Computed values

| crystal | space group | system | method | remark | electron effective mass [electron masses] | measured |
|---|---|---|---|---|---|---|
| KO | P6₃/mmc, no. 194 | - | GGA-PBEsol | - | 1.00 | - |
| Cs₃SO₄H | P-43m, no. 215 | uniaxial strain ∥ [111]: +1% | GGA-PBEsol | - | 0.52 | - |
| MgMnMo2O8 | P2 | +0.5% biaxial strain in the (010) plane | GGA-PBEsol | doubtful | 2.11 | - |
| SiH₂Br₂ | C2/c, no. 15 | - | rVV10 | doubtful | 0.56 | - |
| LaAlSiO | P6₃mc, no. 186 | at 5 gigapascals | mTASK | - | 0.29 | - |
| ordered Ga₀.₂₅Al₀.₇₅P₀.₇₅As₀.₂₅ | Pm, no. 6 | - | r²SCAN | - | 0.35 | - |
| tetragonal PbTiO₃ | P4mm, no. 99 | [110], [001] shear strain component = +1.5% | GGA-PBEsol | doubtful: it relaxed to a cell whose proportions differ from the given one's by over 8% | 0.81 | - |
| HgBr | I4/mmm, no. 139 | using the HgCl cell parameters | rev-vdW-DF2 | - | 0.25 | - |
| MgLi2SiS4 | I-42m | - | r2SCAN-L | - | 0.54 | - |
| IrSbP | P2₁/c, no. 14 | +1.6% (001) biaxial strain, out-of-plane dimension fixed | GGA-PBEsol | - | 0.51 | - |
| SiO₂ | P2₁2₁2₁, no. 19 | (001) biaxial strain, ε = +0.5% | r²SCAN | - | 0.54 | SiO2 (amorphous): electron mass = 0.5 m_e (film, tunnelling effective mass, thermally grown thin oxide, Fowler-Nordheim tunnelling) |
| LiAgIn2Se4 | I-4 | +2% biaxial strain in the (100) plane, other dimensions held | GLLB-SC | - | 0.16 | - |
| TiRuAl2 | F-43m | +2.25% biaxial strain in the (111) plane, other dimensions held | LDA | doubtful: the gap is so narrow that the bands may be inverted | 0.36 | - |
| LiHg₂InS₄ | Pmn2₁, no. 31 | - | GGA-PBEsol | - | 0.15 | - |
| LaYO₂Te | I4mm, no. 107 | - | r²SCAN | - | 4.31 | - |
| BaLaAlO₄ | I4mm, no. 107 | - | MS-PBEl | - | 0.64 | - |
| Ge₂PN₃ | P2₁, no. 4 | - | revTPSS | - | 0.54 | - |
| C₂₂H₁₈N₄O₆S₂ | P2₁/c, no. 14 | uniaxial strain ∥ [100]: +0.5% | r2SCAN+D3(BJ) | doubtful | 5.18 | - |
| MgSiO₃ post-perovskite | - | uniaxial strain ∥ [100]: +1.2% | GGA-PBEsol | - | 0.38 | - |
| C₂H₆Cd | P2₁/c, no. 14 | at 2 gigapascals | LDA | - | 0.72 | - |
| SrGe₂I₆ | C2/m, no. 12 | +2% (001) biaxial strain, out-of-plane dimension fixed | r2SCAN+rVV10 | - | 0.52 | - |
| Ba₂TlO₃F | P4/nmm, no. 129 | using the Ba₂InO₃F cell parameters | r²SCAN | - | 0.32 | - |
| MgAg2GeS4 | I-42m | - | AM05 | - | 0.17 | - |
| C₃₄H₁₆ | P2₁/c, no. 14 | - | SCAN+rVV10 | - | 1.40 | - |
| C₈H₁₀N₂Se₆ | P1, no. 1 | - | MS1 | doubtful: the gap is so narrow that the bands may be inverted | 4.24 | - |
| Cu6TaVTe8 | P-4m2 | +1% biaxial strain in the (110) plane | GGA-PBEsol | - | 1.11 | - |
| HgAl₄Sb₄Te | R3m, no. 160 | - | r²SCAN | - | 0.10 | - |
| ordered Ba₀.₅Sr₀.₅Cl₂ | P4/mmm, no. 123 | - | TASK | - | 0.83 | - |
| BePb3Te3S | R3m | - | GGA-PBEsol | - | 1.43 | - |
| LuAgSSe | C2/m, no. 12 | - | GGA-PBEsol | doubtful | 0.84 | - |
| O3-type NaCoO₂ | - | uniaxial strain ∥ [1-100]: +1% | GLLB-SC | doubtful | 1.43 | - |
| C₆H₃I₃ | C2/c, no. 15 | - | HSE06+D3 | - | 0.82 | - |